Computed values

r2SCAN ΔSCF on r2SCAN+rVV10 geometries run on fluorinated monoclinic HfO2(001), with 7.6 bridging F per nm², surface Hf atom (bonded to 4 O and 2 F, and to F of the adsorbate; 0.9 Å below the adsorbate-free surface's top heavy atom) beside reacted MoF6 (split into F5Mo (on Hf and O) and F (on Hf)), coverage 0.95 per nm² (remark: its lab check passed, but had no case like this; one of several forms of this termination; the surface is metastable, as it has a lower form; other products may be lower; less sure for a transition metal in a compound) finished: hafnium 4f7/2 core-electron binding energy shift (ΔCEBE) from the same level in the substrate = 0.75 eV, initial-state contribution to the substrate-referenced hafnium 4f7/2 binding-energy shift = 0.34 eV, final-state (screening) contribution to the Hf 4f7/2 binding energy shift from the substrate line = 0.41 eV
PBEsol ΔSCF on r2SCAN+rVV10 geometries run on clean Ta(110), Hf atom (in C6H18HfN3; bonded to 3 N, and to Ta of the surface) of the adsorbed product of the step Hf(NMe2)4 → Hf(NMe2)3* + NMe2*, coverage 0.81 per nm² (remark: not checked against measurements; the product may have lower forms; less sure for a transition metal in a compound) finished: ΔBE Hf 4f7/2 + φ (ref. Hf bonded to 4 N in gaseous Hf(NMe2)4, φ of the adsorbate-free surface) = -0.31 eV